monoclinic Ac1 K1 Sr2 Te4 [P2/m]
functional: r2SCAN+rVV10
E_above_hull: 34 meV atom⁻¹
E<sub>coh</sub>: 4.20 eV per atom
mass density: 5.16 g/cm3
ΔH<sub>f</sub> (incl. SOC): -1.859 eV per atom

orthorhombic As1 Cs2 Li4 Sb1 [Pmm2]
functional: r2SCAN+rVV10
E_above_hull: 24 meV atom⁻¹
E<sub>coh</sub>: 2.44 eV per atom
mass density: 3.53 g/cm3
ΔH<sub>f</sub> (incl. SOC): -0.705 eV per atom